Computed values

Within PBEsol+D3, a c-boron phosphide(110) slab (12.8-Å-thick slab) is found to have a valence band maximum below the vacuum level of 5.51 eV.
Within DFT (PBEsol), the (100) surface of Ga2AlAs2Sb in Pmn21 (6.2 Å film) is found to have a valence band maximum below the vacuum level of 4.99 eV.
Within HSE06@PBE, a (110) slab of aluminum antimonide (AlSb) (11.0-Å-thick slab) is found to have a valence band maximum below the vacuum level of 5.16 eV. In experiments on the (110) surface of AlSb (F-43m), the ionisation energy is 5.22 eV (single crystal, (110) face, 2e+17 carriers per cm³, 300 K, p-type, photoemission threshold).
a Th2S3-type titanium sesquioxide(100) slab (3.9-Å-thick slab) was studied in DFT (PBE), where its valence band maximum below the vacuum level equals 4.53 eV.
Within PBE+D3, a zircon-type lutetium orthophosphate(110) slab (7.2-Å-thick slab) is found to have a valence band maximum below the vacuum level of 7.27 eV.
Within vdW-DF-cx, a 2D slab of 1T-tin(IV) selenide in P-3m1 (2-layer) is found to have a valence band maximum below the vacuum level of 6.01 eV.
The (10-10) surface of wurtzite InN in P63mc (12.4 Å film) was studied in r2SCAN meta-GGA, where its valence band maximum below the vacuum level equals 5.22 eV.
Within PBE+D3(BJ), a GeSi2N4(010) slab in P2_1/m (4.4-Å-thick slab) is found to have a valence band maximum below the vacuum level of 5.84 eV.
Within rSCAN, a 2D slab of Mo2WS4Te2 is found to have a valence band maximum below the vacuum level of 5.41 eV.
A (100) slab of hafnium dioxide (HfO2) in P4_2/nmc (19.7-Å-thick slab) was studied in DFT (PBE), where its valence band maximum below the vacuum level equals 5.74 eV.
The (11-20) surface of AlBN2 in P3m1 (10.0 Å film) was studied in DFT (PBEsol), where its valence band maximum below the vacuum level equals 5.06 eV.
A (001) film of MgS (about 10 Å thick, with Sn for the outermost Mg) was studied in HSE06@PBE, where its valence band maximum below the vacuum level equals 4.74 eV.
Within DFT-LDA, the (100) surface of Ga5P2As3 in Imm2 (5.9 Å film) is found to have a valence band maximum below the vacuum level of 5.28 eV.
A sheet of 2H-SnS2 in P-3m1 (1 layer) was studied in HSE06 hybrid DFT, where its valence band maximum below the vacuum level equals 7.35 eV. In the lab, SnS2 (P-3m1) shows an ionisation energy of 6.54 eV.
Within DFT (PBE), a scheelite-type KO4I(001) slab (13.0-Å-thick slab) is found to have a valence band maximum below the vacuum level of 7.83 eV.
Within DFT (PBEsol), a CuPt-type GaAs0.5Sb0.5(11-20) slab (8.3-Å-thick slab) is found to have a valence band maximum below the vacuum level of 4.73 eV.
a chalcopyrite cadmium tin arsenide(110) slab (8.6-Å-thick slab) was studied in DFT (PBEsol), where its valence band maximum below the vacuum level equals 4.94 eV.
Within DFT (PBE), a B2AsSb(11-20) slab in R3m (8.9-Å-thick slab) is found to have a valence band maximum below the vacuum level of 4.86 eV.
A 2D slab of ordered In0.25Ga0.75Se in Cm (2-layer) was studied in PBE+D3(BJ) (remark: doubtful), where its valence band maximum below the vacuum level equals 5.58 eV.
an ordered Ga0.2Al0.8As(100) slab in Imm2 (8.1-Å-thick slab) was studied in HSE06@PBE, where its valence band maximum below the vacuum level equals 5.69 eV.
Within DFT (PBE), a germanium-III(001) slab (H-terminated 7.1 Å slab) is found to have a valence band maximum below the vacuum level of 5.19 eV.
an ordered AlAs0.5P0.5(11-20) slab in P3m1 (11.9-Å-thick slab) was studied in DFT (PBE), where its valence band maximum below the vacuum level equals 5.48 eV.
Within DFT-LDA, a cubic tin monotelluride(001) slab (16.0-Å-thick slab) is found to have a valence band maximum below the vacuum level of 4.28 eV.
an AlBNSb(11-20) slab in P3m1 (3.4-Å-thick slab) was studied in vdW-DF-cx, where its valence band maximum below the vacuum level equals 4.94 eV.
Within DFT (PBEsol), a TlCsClI(110) slab in P4mm (3.5-Å-thick slab) is found to have a valence band maximum below the vacuum level of 4.84 eV.
A 2D slab of ordered W0.5Mo0.5S2 was studied in HSE06 hybrid DFT, where its valence band maximum below the vacuum level equals 6.29 eV.
Within DFT (PBEsol), the (110) surface of NaLiSe in F-43m (13.8 Å film) (remark: doubtful: the cells may differ in a second way, such as a distortion that only some of them made, so their differences needn't come from the stated change) is found to have a valence band maximum below the vacuum level of 4.45 eV.
a Si2CGe(100) slab in Pmn2_1 (10.1-Å-thick slab) was studied in r2SCAN meta-GGA, where its valence band maximum below the vacuum level equals 5.08 eV.
Within HSE06@PBE, an ordered Rb0.5Li0.5F(001) slab in C2/c (11.6-Å-thick slab) is found to have a valence band maximum below the vacuum level of 7.82 eV.
Within DFT-LDA, the (11-20) surface of Ga5PAs2Sb2 in R3m (6.2 Å film) is found to have a valence band maximum below the vacuum level of 5.07 eV.
A 2D slab of cadmium(II) chloride (CdCl2) in R-3m (3-layer) was studied in PBEsol+D3(BJ), where its valence band maximum below the vacuum level equals 7.95 eV.
The (11-20) surface of HgZnSeTe in P3m1 (10.8 Å film) was studied in DFT (PBEsol), where its valence band maximum below the vacuum level equals 5.31 eV.